Simulation summary

orthorhombic MnZn$_2$N$_3$ (space group Cmc2$_1$, no. 36), (100) surface plane, 4.7-Å-thick slab by PBEsol+DMFT (remark: not the ground state) -> long-time d-shell moment in the paramagnet (maximum over sites) 1.783 μB, max. d-shell μ$_{inst}$ 2.371 μB
Ti2InAl (space group P4/mmm) by PBEsol+DMFT -> long-time d-shell moment in the paramagnet (maximum over sites) 0.320 μB, max. d-shell μ$_{inst}$ 1.669 μB, effective mass enhancement 1.330
Mn$_2$AlO$_6$, film with its surfaces parallel to the (10$\bar{1}$0) planes, around 8 Å in thickness, indices relative to the ordered structure's axes, outermost Mn exchanged for Cr by PBEsol+DMFT -> long-time d-shell moment in the paramagnet (maximum over sites) 2.378 μB, max. d-shell μ$_{inst}$ 2.690 μB
monoclinic Mn$_2$Fe (space group C2/m, no. 12), (001) surface plane, 11.2-Å-thick slab by PBEsol+DMFT -> long-time d-shell moment in the paramagnet (maximum over sites) 1.398 μB, max. d-shell μ$_{inst}$ 2.504 μB, effective mass enhancement 1.900
tetragonal FePt$_3$ (space group P4/mmm, no. 123), substitutional Al impurity at the Pt site (site 2 of 2), 1 in every 24 substituted by PBEsol+DMFT -> long-time d-shell moment in the paramagnet (maximum over sites) 2.907 μB, max. d-shell μ$_{inst}$ 3.046 μB
PdPbF6 (space group R-3m) by PBEsol+DMFT -> long-time d-shell moment in the paramagnet (maximum over sites) 0.087 μB, max. d-shell μ$_{inst}$ 1.014 μB
hexagonal CrPdP (space group P$\bar{6}$2m, no. 189), (10$\bar{1}$0) surface plane, 10.9-Å-thick slab by PBEsol+DMFT -> long-time d-shell moment in the paramagnet (maximum over sites) 3.994 μB, max. d-shell μ$_{inst}$ 4.134 μB
tetragonal Hf$_2$CrN$_3$ (space group I4/mmm, no. 139), (001) surface plane, 6.6-Å-thick slab by PBEsol+DMFT -> long-time d-shell moment in the paramagnet (maximum over sites) 3.000 μB, max. d-shell μ$_{inst}$ 3.320 μB
rhombohedral GeCr$_2$VSe$_6$ (space group R3, no. 146), substitutional Bi impurity at the Ge site, 1 in every 4 substituted by PBEsol+DMFT -> long-time d-shell moment in the paramagnet (maximum over sites) 3.315 μB, max. d-shell μ$_{inst}$ 3.537 μB
Ti3In2 (space group R-3m), (10-11) surface, 11.7 Å film by PBEsol+DMFT -> long-time d-shell moment in the paramagnet (maximum over sites) 0.520 μB, max. d-shell μ$_{inst}$ 1.744 μB, effective mass enhancement 1.399
cubic KVCl$_6$ (space group F$\bar{4}$3m, no. 216), neutral Cl vacancy, 32-atom supercell by PBEsol+DMFT -> long-time d-shell moment in the paramagnet (maximum over sites) 1.116 μB, max. d-shell μ$_{inst}$ 1.847 μB
tetragonal Zr$_2$Rh$_2$Au (space group P4/mbm, no. 127) by PBEsol+DMFT -> long-time d-shell moment in the paramagnet (maximum over sites) 0.050 μB, max. d-shell μ$_{inst}$ 1.204 μB, effective mass enhancement 1.028
η-carbide-type Ti$_4$Ni$_2$O, substitutional N impurity at the O site, 1 in every 4 substituted by PBEsol+DMFT -> long-time d-shell moment in the paramagnet (maximum over sites) 0.347 μB, max. d-shell μ$_{inst}$ 1.660 μB
karrooite (MgTi2O5) (space group Cmcm) by PBEsol+DMFT -> long-time d-shell moment in the paramagnet (maximum over sites) 0.010 μB, max. d-shell μ$_{inst}$ 1.165 μB
orthorhombic YMnAlS$_4$ (space group Imma, no. 74) by PBEsol+DMFT (remark: not the ground state) -> long-time d-shell moment in the paramagnet (maximum over sites) 4.497 μB, max. d-shell μ$_{inst}$ 4.541 μB
monoclinic AgTl$_2$CrCl$_6$ (space group C2/m, no. 12), neutral Cl self-interstitial, 30-atom supercell by PBEsol+DMFT -> long-time d-shell moment in the paramagnet (maximum over sites) 3.032 μB, max. d-shell μ$_{inst}$ 3.219 μB
orthorhombic Sr$_2$Cu$_3$S$_2$O$_3$ (space group Imm2, no. 44) by PBEsol+DMFT -> long-time d-shell moment in the paramagnet (maximum over sites) 0.028 μB, max. d-shell μ$_{inst}$ 0.581 μB, effective mass enhancement 1.010
tetragonal VW$_3$Cr$_4$ (space group P4/mmm, no. 123) by PBEsol+DMFT -> long-time d-shell moment in the paramagnet (maximum over sites) 0.163 μB, max. d-shell μ$_{inst}$ 1.891 μB, effective mass enhancement 1.186
tetragonal Ta$_5$Fe (space group P4/mmm, no. 123), (101) surface plane, 12.1-Å-thick slab by PBEsol+DMFT -> long-time d-shell moment in the paramagnet (maximum over sites) 0.442 μB, max. d-shell μ$_{inst}$ 1.831 μB, effective mass enhancement 1.165
Mn4GaAl5 (space group C2/m) by PBEsol+DMFT -> long-time d-shell moment in the paramagnet (maximum over sites) 2.648 μB, max. d-shell μ$_{inst}$ 3.019 μB
tetragonal Fe$_3$Al (space group I4/mmm, no. 139) by PBEsol+DMFT -> long-time d-shell moment in the paramagnet (maximum over sites) 2.203 μB, max. d-shell μ$_{inst}$ 2.534 μB
WCo5 (space group P-62m), (10-10) surface, 15.1 Å film by PBEsol+DMFT -> long-time d-shell moment in the paramagnet (maximum over sites) 0.915 μB, max. d-shell μ$_{inst}$ 1.623 μB, effective mass enhancement 1.956
cubic NiGe$_2$ (space group Fm$\bar{3}$m, no. 225) by PBEsol+DMFT -> long-time d-shell moment in the paramagnet (maximum over sites) 0.029 μB, max. d-shell μ$_{inst}$ 0.982 μB
Nb2Co3Zn2 (space group R-3m) by PBEsol+DMFT -> long-time d-shell moment in the paramagnet (maximum over sites) 0.579 μB, max. d-shell μ$_{inst}$ 1.743 μB, effective mass enhancement 1.697